Calculated properties

Q: What does r2SCAN+rVV10 give for WZ Ga0.67Sc0.33N(0001) between (0001)-oriented rhenium plates with no voltage across them (8 cation planes thick, ordered alloy with zigzag chains of the rarer cation, hcp Re strained to fit the film, single domain, at the interface that the polarization points away from) (remark: not checked against measurements; an interface reacted)?
A: The areal density of contacts between nitrogen in the film and rhenium in the electrode is 24.7 per nm², the d_min(N_film–Re_electrode) is 2.06 Å, the mean interfacial bond length between film N and electrode Re is 2.14 Å, the areal density of contacts between gallium in the film and rhenium in the electrode is 14.1 per nm², the d_min(Ga_film–Re_electrode) is 2.57 Å and the mean interfacial bond length between film Ga and electrode Re is 2.76 Å.